{"formula": "tetragonal Co2Y2LaB2O3", "sg": "I4/mmm", "case": "+1% (001) biaxial strain, out-of-plane dimension fixed", "xc": "PET-OMat-S (machine-learned potential)", "energy relative to the unstrained cell [meV/atom]": 2.590, "mean in-plane stress, positive in tension [GPa]": 3.230}
{"formula": "rhombohedral AgCo7Ta4", "sg": "R-3m", "case": "-3% [1-100] uniaxial strain, lateral dimensions fixed", "xc": "EAM (force field)", "energy relative to the unstrained cell [meV/atom]": 11.18, "uniaxial stress, positive in tension [GPa]": -9.033}
{"formula": "tetragonal Mo8Ta", "sg": "I4/mmm", "case": "+1.5% (100) biaxial strain, out-of-plane dimension fixed", "xc": "SevenNet-0 (machine-learned potential)", "energy relative to the unstrained cell [meV/atom]": 11.04, "mean in-plane stress, positive in tension [GPa]": 7.004}
{"formula": "tetragonal CuAg7", "sg": "P4/mmm", "case": "+2% equibiaxial strain in (110)", "xc": "GFN1-xTB (tight binding)", "energy relative to the unstrained cell [meV/atom]": 3.966, "mean in-plane stress, positive in tension [GPa]": 1.428}
{"formula": "InAl5P3Sb3", "sg": "P3m1", "case": "+1.6% biaxial strain in the (0001) plane", "xc": "r²SCAN", "energy relative to the unstrained cell [meV/atom]": 5.435, "mean in-plane stress, positive in tension [GPa]": 2.098}
{"formula": "rhombohedral Sb4Se3", "sg": "R-3m", "case": "+3% (0001) biaxial strain, out-of-plane dimension fixed", "xc": "HSE06+D3(BJ)", "energy relative to the unstrained cell [meV/atom]": 18.94, "mean in-plane stress, positive in tension [GPa]": 3.682}
{"formula": "tetragonal ordered InAs0.875Sb0.125", "sg": "P-4m2", "case": "+1.2% equibiaxial strain in (001)", "xc": "GFN1-xTB (tight binding)", "energy relative to the unstrained cell [meV/atom]": 0.897, "mean in-plane stress, positive in tension [GPa]": 0.423}
{"formula": "triclinic Au2SnH8", "sg": "P-1", "case": "+1.6% [100] uniaxial strain, lateral dimensions fixed", "xc": "r2SCAN+D3(BJ)", "energy relative to the unstrained cell [meV/atom]": 0.199, "uniaxial stress, positive in tension [GPa]": 0.682}
{"formula": "Zr3Pd5", "sg": "P4/mmm", "case": "+0.75% uniaxial strain along [110]", "xc": "PET-OMat-S (machine-learned potential)", "energy relative to the unstrained cell [meV/atom]": 0.596, "uniaxial stress, positive in tension [GPa]": 1.440}
{"formula": "InSe", "case": "sheet, uniaxially strained by +1.6% along a shortest lattice vector", "xc": "r²SCAN", "energy relative to the unstrained cell [meV/atom]": 1.409, "uniaxial stress, positive in tension [N/m]": 0.815}
{"formula": "CdZn6Se7", "sg": "R3m", "case": "+1.5% biaxial strain in the (0001) plane", "xc": "Stillinger-Weber (force field)", "energy relative to the unstrained cell [meV/atom]": 4.178, "mean in-plane stress, positive in tension [GPa]": 1.922}
{"formula": "monoclinic Au4V", "sg": "C2/m", "case": "sheared by +2.4% between the [010] and [100] axes", "xc": "MACE-MPA-0 (machine-learned potential)", "energy relative to the unstrained cell [meV/atom]": 1.648, "shear stress [GPa]": 1.277}
{"formula": "rhombohedral Zn2HgBeSe4", "sg": "R3m", "case": "+3% [0001] uniaxial strain, lateral dimensions fixed", "xc": "GGA-PBEsol", "energy relative to the unstrained cell [meV/atom]": 7.491, "uniaxial stress, positive in tension [GPa]": 3.608}
{"formula": "α-N", "sg": "Pa-3", "case": "sheared by +2.25% between the [001] and [110] axes", "xc": "PET-MAD-S 1.6+D3(BJ) (machine-learned potential)", "energy relative to the unstrained cell [meV/atom]": -0.889, "shear stress [GPa]": 0.001}
{"formula": "trigonal AgLaSeSO8", "sg": "P3m1", "case": "-1.2% equibiaxial strain in (0001)", "xc": "GGA-PBEsol", "energy relative to the unstrained cell [meV/atom]": 1.534, "mean in-plane stress, positive in tension [GPa]": -1.204}
{"formula": "rhombohedral Ni3VTi2", "sg": "R-3m", "case": "uniaxial strain ε = -2% along [1-100]", "xc": "MEAM (force field)", "energy relative to the unstrained cell [meV/atom]": 3.865, "uniaxial stress, positive in tension [GPa]": -4.503}
{"formula": "monoclinic Al2CuS3I", "sg": "Cm", "case": "+4.5% [100] uniaxial strain, lateral dimensions fixed", "xc": "r²SCAN", "energy relative to the unstrained cell [meV/atom]": 12.47, "uniaxial stress, positive in tension [GPa]": 3.826}
{"formula": "rhombohedral Ga", "sg": "R-3m", "case": "-2.25% equibiaxial strain in (0001)", "xc": "r²SCAN", "remark": "doubtful", "energy relative to the unstrained cell [meV/atom]": 9.568}
{"formula": "cubic WSi", "sg": "P213", "case": "uniaxial strain ε = +4.5% along [111]", "xc": "PET-MAD-S 1.6 (machine-learned potential)", "energy relative to the unstrained cell [meV/atom]": 29.33, "uniaxial stress, positive in tension [GPa]": 14.99}
{"formula": "hexagonal Co6TiGe6", "sg": "P6/mmm", "case": "uniaxial strain ε = -2.25% along [0001]", "xc": "PET-OMat-S (machine-learned potential)", "energy relative to the unstrained cell [meV/atom]": 7.430, "uniaxial stress, positive in tension [GPa]": -8.060}
{"formula": "monoclinic ZrHfS3", "sg": "C2/m", "case": "uniaxial strain ε = +2.4% along [100]", "xc": "PET-MAD-S 1.6 (machine-learned potential)", "energy relative to the unstrained cell [meV/atom]": 4.326, "uniaxial stress, positive in tension [GPa]": 2.854}
{"formula": "Cu3Pd3In2SnSb", "sg": "Pm", "case": "+0.5% biaxial strain in the (001) plane", "xc": "GGA-PBEsol", "remark": "doubtful", "energy relative to the unstrained cell [meV/atom]": 0.413}
{"formula": "cubic PbW3", "sg": "Pm-3n", "case": "+0.5% equibiaxial strain in (111)", "xc": "PET-OMat-S (machine-learned potential)", "energy relative to the unstrained cell [meV/atom]": 0.544, "mean in-plane stress, positive in tension [GPa]": 1.035}
{"formula": "rhombohedral AlGa4In2Sb7", "sg": "R3m", "case": "+1.5% equibiaxial strain in (11-20)", "xc": "r²SCAN", "energy relative to the unstrained cell [meV/atom]": 4.386, "mean in-plane stress, positive in tension [GPa]": 1.534}